First-principles data

compound, space group, theory, result
ZrHfO4, P-4m2, r2SCAN+rVV10, shear modulus 74 GPa; modulus of elasticity in tension 198 GPa
Cr14GaTe28, P-3, r2SCAN+rVV10, mass per unit volume 6.49 g/cc; ΔE vs. competing phases 30 meV atom⁻¹; cohesive energy per atom 3.29 eV/atom; DOS at the Fermi level 0.37 per eV per atom